[DFT-r2SCAN] Al2MgPd9 (space group P4/mmm): ε′(633 nm) = -4.0, dielectric loss factor ε″ at 633 nm wavelength = 28